Computed values

When Co2FeGa (Fm-3m) is calculated with DFT-HSE06, the elastic stiffness constant C44 is 103.8 GPa, the largest local spin magnetic moment μ_spin is 3.217 Bohr magnetons, the ν_VRH is 0.230, the longitudinal wave velocity of the polycrystalline aggregate is 4.692 km s⁻¹, the polycrystalline transverse sound velocity is 2.778 km s⁻¹ and the Debye characteristic temperature from elastic data is 400.5 K.
When cubic AlAg₂Ti (Fm3̄m, No. 225) is calculated with HISS, the elastic stiffness constant C44 is 71.55 GPa and the ν_VRH is 0.387.
We ran PET-OMat-S (machine-learned potential) on trigonal Al₆Cu₂AgPt (P3m1, No. 156) and found that its elastic stiffness constant C44 is 39.36 GPa, its ν_VRH is 0.315, its longitudinal wave velocity of the polycrystalline aggregate is 5.245 km s⁻¹, its polycrystalline transverse sound velocity is 2.724 km s⁻¹ and its Debye characteristic temperature from elastic data is 359.6 K.
We ran PET-OMAD-S+D3(BJ) (machine-learned potential) on hexagonal ZnLaMg₂P₃ (P6₃/mmc, No. 194) and found that its elastic stiffness constant C44 is 25.31 GPa, its ν_VRH is 0.307, its longitudinal wave velocity of the polycrystalline aggregate is 5.365 km s⁻¹, its polycrystalline transverse sound velocity is 2.832 km s⁻¹ and its Debye characteristic temperature from elastic data is 339.4 K.
When tetragonal Ag₄LaBa₃ (P4/mmm, No. 123) is calculated with PET-OMat-S (machine-learned potential), the elastic stiffness constant C44 is 10.24 GPa, the ν_VRH is 0.325, the longitudinal wave velocity of the polycrystalline aggregate is 2.562 km s⁻¹, the polycrystalline transverse sound velocity is 1.305 km s⁻¹ and the Debye characteristic temperature from elastic data is 135.3 K.
When Ba2ScSe4 (I4/mmm) is calculated with SevenNet-l3i5 (machine-learned potential), the elastic stiffness constant C44 is 6.86 GPa, the ν_VRH is 0.361, the longitudinal wave velocity of the polycrystalline aggregate is 3.342 km s⁻¹, the polycrystalline transverse sound velocity is 1.558 km s⁻¹ and the Debye characteristic temperature from elastic data is 164.7 K.
We ran MEAM (force field) on hexagonal Co₇Mn (P6̄m2, No. 187) and found that its elastic stiffness constant C44 is 67.27 GPa, its ν_VRH is 0.322, its longitudinal wave velocity of the polycrystalline aggregate is 5.824 km s⁻¹, its polycrystalline transverse sound velocity is 2.984 km s⁻¹ and its Debye characteristic temperature from elastic data is 446.1 K.
When hexagonal Ga₂RuTi₆ (P6̄2m, No. 189) is calculated with MACE-MPA-0 (machine-learned potential), the elastic stiffness constant C44 is 60.05 GPa, the ν_VRH is 0.341, the longitudinal wave velocity of the polycrystalline aggregate is 5.353 km s⁻¹, the polycrystalline transverse sound velocity is 2.630 km s⁻¹ and the Debye characteristic temperature from elastic data is 347.6 K.
When BaCuSeO6 (P312) is calculated with MACE-MPA-0 (machine-learned potential), the elastic stiffness constant C44 is 21.63 GPa, the ν_VRH is 0.348, the longitudinal wave velocity of the polycrystalline aggregate is 4.815 km s⁻¹, the polycrystalline transverse sound velocity is 2.324 km s⁻¹ and the Debye characteristic temperature from elastic data is 319.9 K.
We ran MACE-MPA-0 (machine-learned potential) on FePtNiCu (I-4m2) and found that its elastic stiffness constant C44 is 113.5 GPa, its ν_VRH is 0.319, its longitudinal wave velocity of the polycrystalline aggregate is 5.022 km s⁻¹, its polycrystalline transverse sound velocity is 2.589 km s⁻¹ and its Debye characteristic temperature from elastic data is 369.1 K.
When tetragonal Mo₄Ta₃ (I4/mmm, No. 139) is calculated with PET-OMat-S (machine-learned potential), the elastic stiffness constant C44 is 60.23 GPa, the ν_VRH is 0.349, the longitudinal wave velocity of the polycrystalline aggregate is 5.005 km s⁻¹, the polycrystalline transverse sound velocity is 2.408 km s⁻¹ and the Debye characteristic temperature from elastic data is 315.4 K.
We ran MACE-MPA-0 (machine-learned potential) on tetragonal ordered In₀.₅Sc₀.₅BN₂ (I4̄2m, No. 121) and found that its elastic stiffness constant C44 is 37.51 GPa, its ν_VRH is 0.372, its longitudinal wave velocity of the polycrystalline aggregate is 7.764 km s⁻¹, its polycrystalline transverse sound velocity is 3.507 km s⁻¹ and its Debye characteristic temperature from elastic data is 550.3 K.
We ran DFT-r2SCAN on cubic SnFe₂Zr (Fm3̄m, No. 225) (remark: doubtful: a missing or small moment may come from starting with too little spin, or none) and found that its elastic stiffness constant C44 is 116.2 GPa.
We ran PET-OMat-S (machine-learned potential) on trigonal ordered Mg₀.₂₅Cd₀.₅Hg₀.₂₅Se (P3m1, No. 156) and found that its elastic stiffness constant C44 is 13.79 GPa, its ν_VRH is 0.346, its longitudinal wave velocity of the polycrystalline aggregate is 3.465 km s⁻¹, its polycrystalline transverse sound velocity is 1.683 km s⁻¹ and its Debye characteristic temperature from elastic data is 182.4 K.
When rhombohedral ordered Mg₀.₅Cd₀.₅S₀.₇₅Se₀.₂₅ (R3m, No. 160) is calculated with PET-OMat-S (machine-learned potential), the elastic stiffness constant C44 is 15.10 GPa, the ν_VRH is 0.346, the longitudinal wave velocity of the polycrystalline aggregate is 4.511 km s⁻¹, the polycrystalline transverse sound velocity is 2.188 km s⁻¹ and the Debye characteristic temperature from elastic data is 248.8 K.
We ran MACE-MPA-0 (machine-learned potential) on trigonal Ge₅Si₁₀C (P3m1, No. 156) and found that its elastic stiffness constant C44 is 36.65 GPa, its ν_VRH is 0.257, its empirically predicted hardness H_V is 6.518 GPa, its longitudinal wave velocity of the polycrystalline aggregate is 6.262 km s⁻¹, its polycrystalline transverse sound velocity is 3.580 km s⁻¹ and its Debye characteristic temperature from elastic data is 434.8 K.